First-principles data

1. Mo3GaC2 (P63/mmc): OFR2 (remark: doubtful: it includes the strain energy of another functional's geometry) heat of formation -0.08 eV atom⁻¹
2. Mg3Ti4 (I4/mmm): GAM heat of formation 0.02 eV atom⁻¹
3. Pb3MnO8 (R-3m): rev-vdW-DF2 heat of formation -1.04 eV atom⁻¹
4. PtPdTm2As2 (P-4m2): PET-OMat-S (machine-learned potential) heat of formation -1.11 eV atom⁻¹
5. Ba3OS2 (P-3m1), P-3m1 order with 17% unlike pairs: PBEsol+D3 (remark: doubtful: it includes the strain energy of another functional's geometry) heat of formation -2.46 eV atom⁻¹
6. Zn2Ni2NbTi (P-3m1): r2SCAN heat of formation -0.28 eV atom⁻¹
7. SnCd6SSe6 (R3m): LDA (remark: doubtful: it includes the strain energy of another functional's geometry) heat of formation -0.46 eV atom⁻¹
8. TaLaN2O (P3221): r2SCAN heat of formation -2.28 eV atom⁻¹